| Crystal | Space group | Theory | Result |
|---|---|---|---|
| Ni7AlSb2P2 | I4/mmm | r²SCAN | reflectance (450 nm) 59 %; reflectance (550 nm) 61 %; reflectance (633 nm) 68 %; reflectance (650 nm) 69 % |
| La3Pd9PtB2 | P-3m1 | r²SCAN | permittivity at 633 nm (ε1) -0.48; permittivity at 633 nm (ε2) 18 |
| ScMgPdAl | F-43m | r²SCAN | mean interband ε2 from 800 to 2500 nm 15 |
| Rb2CuVSe4 | Fddd | r²SCAN+rVV10 | hole mass (along a) 0.77 m_e; hole mass (along b) 2.9 m_e; hole mass (along c) 21 m_e |
| C24H36N2O6 | P-1 | r²SCAN+rVV10 shifted to the HSE06 gap | refractive index at long wavelengths 1.76; electronic permittivity 3.11; refractive index at 589 nm 1.82; birefringence at long wavelengths 0.410; birefringence at 589 nm 0.508; Abbe number 15 |
| Cs2TeI4Cl2 | I4/mmm | r²SCAN+rVV10 | quadrupole coupling size (Cl) 34.0 MHz; highest NQR line (Cl) 17.0 MHz |
| NaAg2CrBr6 | R3 | r²SCAN+U+rVV10 | other spins edge below the valence band top 0.03 eV; other spins edge above the conduction band bottom 1.51 eV |
| RbBa2CeBr8 | P2/m | r²SCAN+U | volume 42.9 Å³/atom |
| RbLiCeCl6 | P-31c | r²SCAN+rVV10 | volume 30.9 Å³/atom |
| Y6TeO12 | R-3 | r²SCAN | hole mass (in the ab plane) 3.3 m_e; hole mass (along c) 12 m_e |
| CsCl-type PrCd | - | r²SCAN | formation energy -0.37 eV/atom |
| Ba3Al4 | Immm | r²SCAN | Curie Weiss temperature 27 K |